| Formula | Method | Remark | Result |
|---|---|---|---|
| (21-31) twin interface in Hf (hcp) | DFT-r2SCAN | may depend on the cell's size; the boundary is a wide layer | smallest Hf-Hf interatomic spacing 2.79 Å |
| Σ43 (335)[1-10] symmetric tilt grain boundary in rock-salt HfN | DFT-r2SCAN | - | smallest distance between two Hf atoms 3.01 Å; min. Hf-N interatomic distance, d_min 2.07 Å; smallest distance between two N atoms 2.88 Å |